DFT results

| Crystal | Case | expt. | Theory | Remark | Result |
|---|---|---|---|---|---|
| NH$_{2}$O⁻-mediated Si–O bond scission in the SiO$_{2}$ model cluster Si(OH)$_{3}$-OSiH$_{3}$ in water | explicit solvation by 3 further H2O, 1 mol dm⁻³ etchant, by an associative mechanism | - | LC-ωPBE-D3(BJ)/SMD//B3LYP-D4 | this method missed its lab check | Gibbs energy of the reactant complex relative to the separated reactants (25 °C) -30.0 kJ/mol; Gibbs energy of the first transition state relative to the separated reactants (Si-O forms, 25 °C) 15.0 kJ/mol; Gibbs energy of the intermediate relative to the separated reactants (adduct, 25 °C) 2.7 kJ/mol; Gibbs energy of the second transition state relative to the separated reactants (Si-O breaks, 25 °C) 32.8 kJ/mol; Gibbs energy of the product complex relative to the separated reactants (25 °C) -5.9 kJ/mol |
| decomposition of surface-bound CH$_{3}$CH$_{2}$I to surface-bound C$_{2}$H$_{5}$ and iodine adatom on Ru(0001) | - | - | r2SCAN+rVV10//rev-vdW-DF2 | not checked against measurements | reaction energy (each species adsorbed separately) -1.84 eV |
| gaseous GaH2(SH) | - | - | PBE0-D3(BJ) | - | dipole moment 1.17 D; HOMO energy -7.73 eV; calculated HOMO-LUMO gap 6.21 eV; zero-point energy 60.1 kJ/mol; standard entropy at 298 K 278 J/(mol K); harmonic wavenumber of the strongest infrared band 2029 cm-1 |
| otherwise H-covered 4H-SiC(0001) with bilayer steps | reaction GeH4(g) → GeH3* + H* (dissociative adsorption; GeH3 goes to the C atom and H to the Si atom) at an atom of a step's edge and a top atom bonded to it (bare C and bare Si), 2.62 nm² cell | - | rev-vdW-DF2//r2SCAN+rVV10 | not checked against measurements | adsorption energy before reaction (negative if bound) -0.44 eV; reaction energy (from the separated reactants to the product) -2.31 eV; reaction energy (from the separated reactants to the product, at the best site found) -2.91 eV |
| wurtzite Al0.83Sc0.17N with Lu on 8.33% of the cation sites | stress-free, one quasi-random Al36Sc8Lu4N48 cell, single domain | - | r²SCAN | not checked against measurements | elastic constant C11 319 GPa; elastic constant C12 145 GPa; elastic constant C13 126 GPa; elastic constant C33 251 GPa; elastic constant C44 103 GPa |
| methyl-functionalized amorphous SiO$_{2}$ (model of SiOCH) with 2.8 Si-CH$_{3}$/nm² and 1.4 OH/nm² | bis(2,4-dimethylpentadienyl)ruthenium adsorbed on a full inhibitor layer of bis(dimethylamino)dimethylsilane (bound by SiMe2(NMe2)2 + H* → SiC4H12N* + C2H7N; 0.7 per nm²), surface cell area 1.45 nm² | - | ωB97M-V//r2SCAN+rVV10 | not checked against measurements; one patch of a glass that a learned potential made; the slab may have a lower form | molecular adsorption energy (negative if bound) -0.83 eV |
| gaseous CoF | name: cobalt monofluoride | - | binary-encounter-Bethe (BEB) theory on Hartree-Fock orbitals with an ωB97M-V threshold | not checked against measurements; Hartree-Fock's electronic state may differ from DFT's; a ground state's spin is unsure; spin-contaminated | total electron-impact ionization cross section at 10 eV 0.175 Å²; total electron-impact ionization cross section at 12 eV 0.450 Å²; total electron-impact ionization cross section at 15 eV 0.799 Å²; total electron-impact ionization cross section at 20 eV 1.55 Å²; total electron-impact ionization cross section at 30 eV 2.70 Å²; total electron-impact ionization cross section at 50 eV 3.72 Å² |
| rock-salt yttrium monophosphide | - | a = 5.661 Å (NaCl type) | RPBE | - | lattice constant a 5.716 Å |